BiTeO4 (C2/c) was studied in DFT-r2SCAN (remark: has imaginary modes; without LO-TO splitting), where its ω$_{max}$(Γ) equals 632 cm⁻¹.

Within DFT-r2SCAN, Nb3Ni3C (Fd-3m) (remark: without LO-TO splitting) is found to have an ω$_{max}$(Γ) of 676 cm⁻¹.

HgCd2Te3 (Cmc21) was studied in r2SCAN+rVV10 (remark: without LO-TO splitting), where its ω$_{max}$(Γ) equals 154 cm⁻¹.

tetragonal AgZn$_{2}$GaTe$_{4}$ (I-42m, tetragonal) was studied in r2SCAN+rVV10 (remark: without LO-TO splitting), where its ω$_{max}$(Γ) equals 210 cm⁻¹.

rhombohedral KPrO$_{2}$ (R-3m, rhombohedral) was studied in DFT-r2SCAN (remark: without LO-TO splitting), where its ω$_{max}$(Γ) equals 441 cm⁻¹.

Within DFT-r2SCAN, Tl-1212 Cu2PrBa2TlO7 (remark: has imaginary modes; without LO-TO splitting) is found to have an ω$_{max}$(Γ) of 541 cm⁻¹.

CdGa4P4S (R3m) was studied in DFT-r2SCAN (remark: without LO-TO splitting), where its ω$_{max}$(Γ) equals 384 cm⁻¹.

monoclinic Sr$_{3}$Ta$_{2}$O$_{8}$ (C2/c, monoclinic) was studied in DFT-r2SCAN (remark: without LO-TO splitting), where its ω$_{max}$(Γ) equals 764 cm⁻¹.